GFN1-xTB (tight binding) predicts that In₂GaAlP₄ [P4̄m2] (biaxially strained by +1% in the (001) plane) has an energy relative to the unstrained cell of 1.313 meV/atom and a mean in-plane stress, positive in tension of 0.871 GPa.

SevenNet-0+D3(BJ) (machine-learned potential) predicts that YAlO3 [R3m] (remark: without LO-TO splitting) has a highest zone-center phonon frequency of 655 cm⁻¹.

r2SCAN gives SnGe₂S₃ [P4/mmm] a volume of 21.4 Å³ per atom.

SCAN gives AgSe₃ [Im3̄m] (remark: doubtful) a density of states within about 0.2 eV of the Fermi level of 0.426 states/eV per atom and a mean Fermi velocity of 7.536 10⁵ m/s.

MACE-MPA-0 (machine-learned potential) predicts that CaSm [R3̄m] has a bulk modulus of 22 GPa.

PBEsol predicts that MgScGaO₄ [Imma] (remark: without LO-TO splitting) has a highest zone-center phonon frequency of 652 cm⁻¹.

LAK predicts that HfSnGe2O8 [Cmm2] has a hole mass (harmonic mean over directions) of 1.710 m_e.

LDA gives a two-dimensional (2D) nanosheet of InTe a lowest optical phonon at the zone centre (negative if imaginary) of 32.51 cm⁻¹.